Simulation summary

compound  space group  system  functional  remark  result
Ge  -  C_i, spin magnetic moments of 0 and 1 μB in charge states 0 and -1, respectively  HISS  the spin is unsure; a lower electronic state was found; the carrier changes its orbital on the way; one vibration describes it poorly; from an extrapolated curve; such barriers missed their lab check, and real ones can be far lower  classical capture barrier from the configuration-coordinate curves (electron capture at charge 0) 0.32 eV; classical capture barrier from the configuration-coordinate curves (hole capture at charge -1) 0.20 eV
α-Al2O3  -  Co_i, spin magnetic moments of 2 and 1 μB in charge states +1 and 0, respectively  HSE06  one charge is never the lowest (negative U); from an extrapolated curve; such barriers missed their lab check, and real ones can be far lower  classical capture barrier from the configuration-coordinate curves (electron capture at charge +1) 0.36 eV; Marcus capture barrier (electron capture at charge +1) 0.34 eV
monoclinic HfO2  P2_1/c  Au_Hf, total magnetic moment 0 μB for q = +1 and 1 μB for q = 0, metastable configuration at q = 0  HSE06  one charge is never the lowest (negative U); from an extrapolated curve; such barriers missed their lab check, and real ones can be far lower  classical capture barrier from the configuration-coordinate curves (electron capture at charge +1) 1.73 eV
4H-SiC  -  C_Si-H_i pair, at the h site of Si, total magnetic moment 0 μ_B for q = +1 and 1 μ_B for q = 0, metastable configuration for q = +1  r²SCAN  such barriers missed their lab check, and real ones can be far lower  classical capture barrier from the configuration-coordinate curves (electron capture at charge +1) 1.47 eV; Marcus capture barrier (electron capture at charge +1) 1.20 eV; classical capture barrier from the configuration-coordinate curves (hole capture at charge 0) 0.42 eV; Marcus capture barrier (hole capture at charge 0) 0.43 eV